N₂TiZn (space group P2₁) by r2SCAN+rVV10 → V/N 11.9 A^3/atom
Bi₇Na₈O₂₄Sb (space group R3) by HSE06 → calculated band gap 2.85 eV
AgMo₂O₁₂P₃ (space group C2/c) by r2SCAN+rVV10 → density 4.03 g cm⁻³, ΔE vs. competing phases 39 meV per atom, cohesive energy 5.43 eV/atom
NaCu3Zr2O6 (space group P63/mcm), (11-20) surface by r²SCAN → E_vac − E_VBM 5.04 eV